COH(ads) → CO(ads) + H(ads) on CoAl(110) with mixed Al/Co termination | RPBE//rev-vdW-DF2 | reaction barrier measured from the adsorbed reactant: 0.97 eV
a free-standing (100) film of 6 cation layers cut from α-PbO2-type (Pbcn) SnO2, indexed on a 4.7 × 5.7 × 5.2 Å cell, bare | r2SCAN+rVV10 (remark: not checked against measurements) | mean effective coordination number CN_eff for cation plane 1 from the top surface and its counterpart from the bottom surface: 4.9 | mean effective coordination number CN_eff for cation plane 2 from the top surface and its counterpart from the bottom surface: 5.9 | mean effective coordination number CN_eff for cation plane 3 from the top surface and its counterpart from the bottom surface: 6.0
alpha-quartz SiO2 [P3221], B on Si's site next to N on O's site, charge +1, spin 1/2, about C1 symmetry | r2SCAN on HSE06 geometries | total boron spin population: -0.01 electrons | total nitrogen spin population: 0.66 electrons | total oxygen spin population: 0.34 electrons | total silicon spin population: 0.01 electrons
Si(100)-(2×1):F with F–Si–Si–F dimers, surface Si atom (bonded to 3 Si, and to C of the adsorbate; 1.4 Å below the adsorbate-free surface's top heavy atom) beside reacted AlMe2Cl (split into CH3AlClF (with F from the slab, on F) and CH3 (on Si)), coverage 0.85 per nm² | r2SCAN on r2SCAN+rVV10 geometries (remark: other products may be lower) | Si Bader charge (ground state): 0.89 e | Bader charge on core-ionised Si, counting the hole's positive charge: -0.68 e
amorphous indium gallium oxide (1:5 In:Ga) with one O replaced by N, at an O site originally bonded to Ga at 1.84 Å, Ga at 1.90 Å, Ga at 1.98 Å, Fermi level at the conduction band minimum, against ½N2 and ½O2 | r2SCAN (remark: a learned potential made the glass; not checked against measurements, and a related check on crystals missed; a single hole may be bound too weakly; one site in one model) | defect formation energy, q = 0: 4.52 eV
gas-phase ion-pair formation e⁻ + Me2SO → CH3S(O)CH2⁺ (rearranged) + H⁻ + e⁻, parent molecule: dimethyl sulfoxide | CCSD(T)//ωB97X-D3(BJ) (remark: not checked against measurements) | thermochemical threshold Eth(0 K): 10.81 eV
bare Co(0001), tetrakis(dimethylamido)hafnium adsorbed on a full inhibitor layer of acetylacetone (enol) (bound by Hacac → C5H7O2* + ½ H2; 2.7 per nm²), 1.47 nm² cell, gas at 10 Pa | transition-state theory on rev-vdW-DF2//r2SCAN+rVV10 (remark: not checked against measurements; with estimated vibrations) | log10(equilibrium coverage) of the molecularly adsorbed species at 250 °C, as a fraction of sites and with reactions neglected: -10.2
HfAl [Cmcm], off-center C on Al's site | PBEsol (remark: not checked against measurements) | E_f − E_f,min for C sites, Hf-rich limit bounded by zero native defect formation energy: 1.77 eV | E_f − E_f,min for C sites, Al-rich limit bounded by zero native defect formation energy: 2.93 eV | relative formation energy of C (most stable site = 0) at chemical potentials midway between the two limits: 2.35 eV
monoclinic ZrO₂ [#14], S at the O position (S_O), on the O site with 3 Zr neighbours at a mean 2.09 Å, net spin 0 μB at charge +2 and 1 μB at charge +1 | r2SCAN (remark: it has rearranged away from the named sites; one charge is never the lowest (negative U); such values missed their lab check) | reorganization energy in charge state +2, from the optimized geometry of charge state +1: 2.03 eV | Huang–Rhys factor S for relaxation in charge state +2 from the geometry of charge state +1: 36 | effective phonon frequency ħΩ for charge state +2 in the +2/+1 configuration coordinate diagram: 53 meV | reorganization energy in charge state +1, from the optimized geometry of charge state +2: 2.00 eV | Huang–Rhys factor S for relaxation in charge state +1 from the geometry of charge state +2: 69 | effective phonon frequency ħΩ for charge state +1 in the +2/+1 configuration coordinate diagram: 26 meV
rutile TiO2 with 2 W for Ti and 1 Ti vacancy in 8 formula units, lowest arrangement found, stress-free, space group C2/m | r2SCAN+rVV10 (remark: not checked against measurements; its symmetry isn't settled) | O-projected weight of the valence band edge: 0.96 | fractional contribution of titanium to the conduction band edge: 0.61 | fractional contribution of tungsten to the conduction band edge: 0.32 | fractional contribution of oxygen to the conduction band edge: 0.07
reaction TiCp(NH)Cl* → TiCpNCl* + H* on N/Ti-terminated TiN(100) | harmonic transition-state theory on RPBE//rev-vdW-DF2 | log10 of the forward rate constant in s⁻¹ at 200 °C: -2.7 | log10 of the forward rate constant in s⁻¹ at 300 °C: 0.0 | log10 of the forward rate constant in s⁻¹ at 400 °C: 1.9 | log10 of the reverse rate constant in s⁻¹ at 300 °C, per site at unit coverages: 6.9
splitting of surface-bound C₂H₄ into 2 surface-bound CH₂ fragments on silicon-terminated TaSi₂(101̄2) | RPBE//rev-vdW-DF2 (remark: not checked against measurements; the surface itself rearranges) | surface reaction energy ΔE, each adsorbate in its own cell: 0.01 eV
clean (110) surface of tungsten, reaction C2F3O* → CF3* + CO* at a full inhibitor layer of CF3COOH (bound by CF3COOH → C2OF3* + O* + ½ H2; 3.4 per nm²), 1.48 nm² cell | transition-state theory on rev-vdW-DF2//r2SCAN+rVV10 (remark: r2SCAN+rVV10 missed its lab check on layers' densities and losses) | forward Arrhenius activation energy at 250 °C: 1.78 eV | decadic logarithm of the rate constant for the forward step in s⁻¹ at 250 °C: -3.9 | log10(r_fwd / s⁻¹) per site at 250 °C, reverse reaction neglected: -3.9
2,2,6,6-tetramethyl-3,5-heptanedione (enol) adsorbed on bare Cu2O(111), coverage 0.81 per nm², intact | ωB97M-V//r2SCAN+rVV10 (remark: at best metastable, as a reacted form is lower in r2SCAN+rVV10) | adsorption energy, negative when adsorption is favourable: -1.63 eV
threefold-coordinated Si atom with one dangling bond and three O neighbours, near the interface between SiO₂ and Si₀.₅Ge₀.₅(001) strained to the Si lattice, 3.2 Å into the amorphous SiO2 from interface 2, Fermi level at the VBM of Si0.5Ge0.5, against H2 molecules | HSE06 (remark: one site in one model; not checked against measurements) | formation energy starting from the H-saturated site, charge state q = +1: 2.41 eV | formation energy starting from the H-saturated site, charge state q = 0: 1.97 eV | formation energy starting from the H-saturated site, charge state q = -1: 2.93 eV
Hf₀.₅Zr₀.₅O₂ (Pbcn, SG 60) with titanium at 6.25% of cation sites, clamped to the polar phase's (001) plane at -2% biaxial strain, in its own lowest orientation, one quasi-random Hf15Zr15Ti2O64 cell | HSE06 on r2SCAN+rVV10 geometries (remark: not checked against measurements) | energy relative to the polar o-phase (Pca2_1) film: -41.6 meV per formula unit
amorphous AlN, one Ar atom | r2SCAN+rVV10 (remark: not checked against measurements; a learned potential made the glass; in some cells a lower path may be missing, or one of the path's saddles is unconfirmed, so the barrier may be too low, or counted from a lower form of the glass) | diffusion energy barrier ΔE_diff (top of the easiest pathway through the glass, with the lowest-energy site as zero), median value for 5 cells: 4.97 eV | ZPE-corrected diffusion barrier (highest point on the lowest-barrier path through the glass, relative to the most stable site, median of 5 cells): 4.97 eV
180° ferroelectric domain wall lying in the (112̄0) plane of wurtzite ZnS, the armchair inversion boundary, at -4% biaxial strain across the polar axis | LDA on r2SCAN+rVV10 geometries (remark: not checked against measurements) | DW energy: 280.8 mJ/m² | barrier to domain-wall propagation by one step, whole wall moving together: 205.3 mJ/m²
SiClF(ads) → SiF(ads) + Cl(ads) on Si-terminated Mo₃Si(110) | rev-vdW-DF2 (remark: not checked against measurements) | surface reaction energy ΔE, each adsorbate in its own cell: 0.10 eV
SiH₄* + Cl* → SiH₃* + HCl* on the Si-terminated (101̄1) surface of hexagonal MoSi₂ | RPBE//rev-vdW-DF2 (remark: not checked against measurements) | surface reaction energy ΔE, each adsorbate in its own cell: 0.47 eV
gaseous Hf(MeCp)2Me(OMe), name: methoxo(methyl)bis(methylcyclopentadienyl)hafnium | binary-encounter-Bethe (BEB) theory on Hartree-Fock orbitals with an ωB97M-V threshold (remark: not checked against measurements; Hartree-Fock's electronic state may differ from DFT's) | total cross section for ionization by electron impact at 70 eV: 37.8 Å² | total cross section for ionization by electron impact at 100 eV: 36.9 Å² | total cross section for ionization by electron impact at 200 eV: 29.3 Å² | total cross section for ionization by electron impact at 500 eV: 17.3 Å² | total cross section for ionization by electron impact at 1000 eV: 10.5 Å²
a-InGaZnO (In:Ga:Zn = 3:1:1), O atom (bonded to 4 In; to 3 In without the defect; 2.57 Å from the defect) at interstitial H (charge -1; as H on metal; nearest metals In at 1.8 Å, Ga at 1.8 Å, In at 3.1 Å, Ga at 3.1 Å and In at 3.4 Å) | HSE06 on r2SCAN geometries (remark: such values missed their lab check; a learned potential made the glass; usually not the lowest form at this charge) | C_Q (e²qQ/h) of ¹⁷O: 4.45 MHz
CHCHCHCHCCH_ads on molybdenum (111) | RPBE//rev-vdW-DF2 (remark: the same calculation in rev-vdW-DF2 missed its lab check) | formation energy ΔEf with respect to gaseous CH₄ and H₂: 6.82 eV
a-InGaZnO (In:Ga:Zn = 2:3:1), Ga atom (bonded to 4 O; 3.02 Å from the defect) at an O vacancy (charge +2; the missing O was bonded to 1 In, 2 Ga and 1 Zn; nearest metals Ga at 1.9 Å, Ga at 2.2 Å, Zn at 2.3 Å, In at 2.7 Å and Ga at 3.0 Å) | LAK on r2SCAN geometries (remark: such values missed their lab check; a learned potential made the glass; the sign means little, as η is near 1) | ⁷¹Ga quadrupolar coupling constant C_Q: 15.2 MHz
S substituting for Co at the Σ9 (221)[1-10] symmetric tilt grain boundary in fluorite CoSi2, 0.79 solute atoms per nm² | r2SCAN (remark: not checked against measurements; the solute's site lies off the boundary plane) | segregation energy from the same sort of site in bulk CoSi₂ (negative if bound) at the most stable site: 0.02 eV
graphite (0001) substrate, one impact of a neutral 5 eV Ar atom, incident at 45° from the normal, on a line that passes 1.47 Å from C at the top and 0.92 Å from C at the top, slab at 0 K | r2SCAN molecular dynamics (remark: the total energy wasn't well conserved; one trajectory, not a mean) | max. recoil KE of any C slab atom: 0.32 eV
amorphous InGaZnO4 (cooled at 270 K/ps), In atom (neighbours O at 2.02, 2.09, 2.13, 2.24, 2.30 and 2.46 Å; nearest metal Ga at 2.98 Å; 3.12 Å from the defect) at interstitial H (charge 0; as H on metal; nearest metals Zn at 1.8 Å, Ga at 2.0 Å, Zn at 2.7 Å, In at 3.1 Å and Ga at 3.1 Å) | HSE06 on r2SCAN geometries (remark: a learned potential made the glass; the structure isn't a minimum in HSE06; this form is never the stable one in HSE06) | site-projected s spin magnetisation (PAW sphere): -0.001 electrons | p component of the local spin magnetization in the PAW sphere: -0.001 electrons | local d spin magnetization in the PAW sphere: 0.000 electrons
gas-phase dissociation SnMe3(SiCl3)⁺ → SnMe3 + SiCl3⁺ | ωB97M-V//ωB97X-D3(BJ) (remark: not checked against measurements) | 0 K dissociation energy: 2.19 eV
N on O's site in amorphous In-Ga-Zn oxide (In:Ga:Zn = 1:1:2), at an O site originally bonded to In at 2.04 Å, Zn at 2.07 Å, Zn at 2.10 Å, In at 2.17 Å, Fermi level at the conduction band minimum, against ½N2 and ½O2 | DD-PBE0 (remark: a learned potential made the glass; not checked against measurements, and a related check on crystals missed; a single hole may be bound too weakly; one site in one model) | defect formation energy, q = 0: 4.62 eV
clean C54 TiSi₂(001) surface, surface Ti atom (bonded to H and 8 Si, and to C and Al of the adsorbate; 0.1 Å above the adsorbate-free surface's top heavy atom) beside reacted AlMe2Cl (inserted into a surface bond), coverage 0.64 per nm² | r2SCAN ΔSCF on r2SCAN+rVV10 geometries (remark: its lab check passed, but had no case like this; the thin slab distorts; the surface is metastable, as it has a lower form; other products may be lower) | ΔEB(Ti 2p3/2) relative to the substrate line: 0.69 eV | initial-state contribution to the substrate-referenced titanium 2p3/2 binding-energy shift: 1.11 eV | ΔBE_final(Ti 2p3/2) vs. substrate peak: -0.42 eV
anatase TiO₂, interstitial Mo (Moᵢ) | DD-RSH-CAM (remark: a lower state may be missing; less sure for a partly filled d or f shell; an unsure finite-size correction; this method missed its lab check) | (6+/5+) charge transition level above the VBM: 2.16 eV | (6+/5+) charge transition level below the CBM: 2.50 eV
zinc-blende GaAs [#216], interstitial As (Asᵢ), charge +1, atom: Ga with 3 As at 2.30 to 2.37 Å, 2.3 Å from the defect | r2SCAN | net Bader charge on Ga in the ground state: 0.58 e | change in Ga Bader charge relative to the perfect crystal: -0.09 e